Simulation summary

formula, space group, case, method, remark, "Ea of Pd net-transport diffusivity (not tracer) at 300 °C, ∥ c [eV]"
Pd2Si, No. 189, "off-stoichiometric, +0.2 at.% Si", PBEsol + transition-state theory with r2SCAN vibrations, "the same calculation in r2SCAN missed its lab check on diffusion in compounds; the crystal distorts easily, so it may depend on the cell; a lower path may exist", 1.63